DFT results

formula; space group; theory; remark; energy of mixing from ZrHf2Nb2N5 and ZrHf2Ta2N5 in the Imm2 structure [meV/atom]
ZrHf2TaNbN5; Imm2; PET-MAD-S 1.6 (machine-learned potential); doubtful: the cell and its end members may not have kept one structure; -0.424